First-principles data

## GeSiO4 in Cmmm, under 9 GPa pressure
DFT (PBEsol) results
average volume per atom: 8.4 Å3/atom